CrVO4-type iron(III) vanadate by HSE06 hybrid DFT → calculated minimum direct band gap 3.40 eV, crystal density 3.96 g/cm3, decomposition energy ΔEd (compound minus competing phases) 23 meV per atom [experiment: FeVO4 (P-1): optical gap = 2.1 eV, density = 3.68 g/cm³]
BeGa2SiP4 (I-4) by r2SCAN+rVV10 → calculated minimum direct band gap 1.58 eV
tetragonal Ge₄Sb₂Sn₃Te₁₀Zn₁₁ (I4̄m2) by HSE06 hybrid DFT → calculated minimum direct band gap 0.29 eV, calculated electronic band gap Eg with SOC included 0.20 eV
triclinic Mg₃TaO₅ (magnesium tantalum oxide) (P1) by r2SCAN meta-GGA → calculated minimum direct band gap 1.80 eV